At the rev-vdW-DF2 level, Si2H6 adsorbed on Ru/Si-terminated CsCl-type RuSi(110) precovered with 6.2 CO per nm² (0.97 nm² cell) (remark: an adsorbate has partly split; an adsorbed state may be short-lived; it may split as it lands) shows a minimum bond length from adsorbed-species silicon to surface ruthenium of 2.45 Å, a nearest-neighbour distance from adsorbate Si to surface Si of 2.63 Å, a minimum bond length from adsorbed-species hydrogen to surface ruthenium of 1.70 Å, a r_max(Si–H), adsorbate-internal bonds of 1.74 Å and a silicon–silicon bond length in the adsorbate of 2.68 Å.